First-principles data

hydroxylated monoclinic HfO2(-111), with 2.3 terminal OH, 2.3 bridging OH and 2.3 H2O per nm², Cl atom (no bond to the surface; accepting 3 H bonds from O) of reacted SiCl4 (split into Cl3Si (on Hf and O) and Cl (with no bond to the surface)), coverage 0.76 per nm² by r²SCAN ΔSCF on r²SCAN+rVV10 geometries (remark: its lab check passed, but had no case like this; other products may be lower) -> EB(Cl 2p3/2) (adsorbate-free surface E_vac = 0, calibrated to one experimental line) 202.22 eV